Simulation summary

When O2Si (space group No. 155) (at 20 GPa) is calculated with HSE, the volumetric change is -25.15 %.